| Formula | Symmetry | System | Method | Remark | Result |
|---|---|---|---|---|---|
| SbBiSeTe2 | - | sheet | PBE+D3 | - | valence band maximum below the vacuum level 5.27 eV |
| ZrVSiGe | No. 25 | - | MS2 | doubtful: it includes the strain energy of another functional's geometry | enthalpy of formation -0.33 eV per atom |